DFT results

| formula | space group | case | theory | remark | result |
|---|---|---|---|---|---|
| elemental ruthenium (Ru) | P6_3/mmc | Ca dissolved | RPBE on r2SCAN geometries | the same calculation in r2SCAN missed its lab check on differences between solutes | activation energy for vacancy-mediated diffusion at equilibrium, referenced to the most stable site 3.94 eV |
| diamond-cubic germanium | Fd-3m | substitutional Mn atom (Mn_Ge), at the measured lattice, charge -1, spin 2, about Cs symmetry, nucleus: Mn with 4 Ge at 2.46 to 2.50 Å, part of the defect and with the most spin | r2SCAN on HSE06 geometries | not checked against measurements | ⁵⁵Mn NQCC (eQV_zz/h) 44.6 MHz |
| alpha-aluminum(III) oxide | - | H–Ga defect pair (H_i–Ga_Al), net spin 1 μB at charge -2 and 0 μB at charge -3, in a metastable form at charge -2 | hybrid DFT (HSE06) | it has rearranged away from the named sites; the pair isn't bound at some charges; such energies were too low in their lab check | E_opt (vertical), electron photoionization to the conduction band from charge -3 2.73 eV; vertical transition energy for radiative hole capture, initial charge state -3 5.38 eV |
| CH3C(CH2)NC(CH2)NC(CH3)CH3* → CH3C(CH2)NC(CH2)NC(CH2)CH3* + H*, Al/Cu-terminated η2-CuAl(001), axes b < c < a | - | - | optB88-vdW//rev-vdW-DF2 | not checked against measurements | reaction energy for separately adsorbed reactants and products 0.04 eV |
| amorphous In-Ga-Zn oxide (In:Ga:Zn = 1:4:1) | - | Ga atom (bonded to 4 O; to 5 O without the defect; 2.88 Å from the defect) at interstitial H (charge -1; as a hydroxyl; nearest metals Zn at 2.4 Å, Ga at 2.5 Å, In at 2.6 Å, Zn at 2.7 Å and Zn at 2.7 Å) | HSE06 on r2SCAN geometries | such values missed their lab check; a learned potential made the glass; it may ionize in a larger cell; metals trap two of the electrons, and in HSE06 such forms are almost never as stable as charge +1 | ⁷¹Ga quadrupolar coupling constant C_Q -30.7 MHz |
| amorphous Ga-Zn-O with Ga:Zn = 1:1 | - | Zn atom (bonded to 5 O; 3.91 Å from the defect) at an O vacancy holding one H (charge -1; as H on metal; the missing O was bonded to 2 Ga and 2 Zn; nearest metals Ga at 1.7 Å, Zn at 2.1 Å, Ga at 2.3 Å, Zn at 2.4 Å and Zn at 2.8 Å) | DFT (r2SCAN) | such values missed their lab check; a learned potential made the glass; it may ionize in a larger cell; metals trap two of the electrons | ⁶⁷Zn NQCC (C_Q) 13.0 MHz; electric field gradient asymmetry parameter 0.70 |
| amorphous oxide with a metal composition of In:Ga:Zn = 2:3:1 | - | In atom (bonded to 5 O; 3.65 Å from the defect) at interstitial H (charge +1; as a hydroxyl; nearest metals Ga at 2.5 Å, In at 2.7 Å, In at 2.9 Å, Zn at 3.1 Å and Ga at 3.1 Å) | LAK on r2SCAN geometries | such values missed their lab check, which had only other elements; a learned potential made the glass | ¹¹⁵In NQCC (C_Q) -233 MHz |
| third transition state in the aqueous cleavage of the Si-Si bond of Si(OH)3-SiH2PH2 (a cluster model of phosphorus-doped silicon) by water | - | 3 further explicit waters, in pure water, associative path; at this point: 2 H transfers | B3LYP-D4/C-PCM | - | Si-Si bond distance (bond to the leaving group) 4.356 Å; magnitude of the imaginary wavenumber 312 1/cm |
| clean Al(111) surface | - | O atom (bonded to 3 Al of the surface) of the adsorbed product of the step OMe* → O* + CH3* (earlier: OMe is adsorbed alone), coverage 0.91 per nm² | PBEsol ΔSCF on r2SCAN+rVV10 geometries | its lab check passed, but had no case like this; the product may have lower forms | EB(O 1s) (EF = 0, calibrated to one experimental line) 531.09 eV |
| otherwise clean InSb(110) surface | - | reaction C2H5* + H* → C2H6(g) (recombinative desorption) at two top atoms that face each other across a trough (In-C2H5 and Sb-H), 1.80 nm² cell | rev-vdW-DF2//r2SCAN+rVV10 | r2SCAN+rVV10 missed its lab check on barriers | ΔE‡ 0.74 eV; backward barrier from the adsorbed products 2.00 eV |
| amorphous Ga-Zn-O with Ga:Zn = 1:5 | - | Ga atom (bonded to 4 O; 3.59 Å from the defect) at interstitial H (charge -1; as H on metal; nearest metals Zn at 1.7 Å, Zn at 1.8 Å, Zn at 2.8 Å, Zn at 3.3 Å and Zn at 3.4 Å) | DFT (r2SCAN) | such values missed their lab check; a learned potential made the glass; usually not the lowest form at this charge | ⁷¹Ga quadrupolar coupling constant C_Q 7.8 MHz; electric field gradient asymmetry parameter 0.34 |
| wet-etch step in which HF2⁻(aq) cleaves the Zn-O bond of Zn(OH)(H2O)2-OIn(OH)2(H2O) (a cluster standing in for IGZO, ITO or another oxide of In, Ga, Zn or Sn) | - | 3 further explicit waters, etchant at 1 mol/L, a path on which the metal first binds the new group | ωB97M-V/SMD//B3LYP-D4 | this method missed its lab check; includes the metal's uptake of water; the metal may hold too few waters; forms with a further bridge, which can be much lower, were left out | electronic energy change from separated reactants to the intermediate in which the metal has gained a ligand other than water and the bond is still intact -127.7 kJ/mol; electronic energy of the second transition state (Zn–O bond breaking) with respect to the isolated reactants -96.6 kJ/mol; Eel(product complex) − Eel(separated reactants) -103.4 kJ/mol |
| HBr on pristine cubic (zinc-blende) ZnS(110) | - | coverage 0.82 per nm², intact | ωB97M-V//r2SCAN+rVV10 | the same calculation in r2SCAN+rVV10 missed its lab check; at best metastable, as a reacted form is lower in r2SCAN+rVV10 | adsorption energy (negative if bound) -0.43 eV |
| amorphous oxide with a metal composition of In:Ga:Zn = 3:2:1 | - | O atom (bonded to 2 In and 1 Ga at 1.82 to 2.33 Å), defect-free, quenched sample 5 | DFT (r2SCAN) | such values missed their lab check; a learned potential made the glass | ¹⁷O NMR quadrupolar coupling parameter C_Q 5.39 MHz; electric field gradient asymmetry parameter 0.33 |
| molybdenite (moly disulfide) | P6_3/mmc | Ti on the Mo site (Ti_Mo), net spin 0 μB at charge 0 and 1 μB at charge -1 | DFT (r2SCAN) | such values missed their lab check | reorganization energy in charge state 0, from the optimized geometry of charge state -1 0.01 eV; HR factor, q = 0, starting at the q = -1 geometry 0.20; effective phonon energy ħΩ in charge state 0, along the 0/-1 configuration coordinate 27 meV; reorganization energy in charge state -1, from the optimized geometry of charge state 0 0.01 eV; HR factor, q = -1, starting at the q = 0 geometry 0.20; effective phonon energy ħΩ in charge state -1, along the 0/-1 configuration coordinate 27 meV |
| NH2/NH-terminated β-Si3N4(0001) (6.0 and 6.0 nm⁻², respectively) | - | reaction Ga-N-H* + SiH2I2 → Ga-N-SiH2I* + HI (next cycle's ligand exchange; following N-H* + GaMe3 → N-GaMe2* + CH4 and then N-GaMe2* + NH3 → N-GaMe(NH2)* + CH4 and then N-GaMe(NH2)* + NH3 → N-Ga(NH2)2* + CH4; the grafted Ga is bonded to one N and one NH2 of the surface), 1.50 nm² cell | HSE06-D3(BJ)//r2SCAN+rVV10 | r2SCAN+rVV10 missed its lab check on barriers; a higher saddle may lie on the way | activation energy from the adsorbed state 1.58 eV; relative energy of the TS (separated reactants = 0) -0.33 eV; Ea,rev from an intermediate 1.53 eV; maximum rise in energy from any state to a later one on the full reaction and desorption profile 1.71 eV |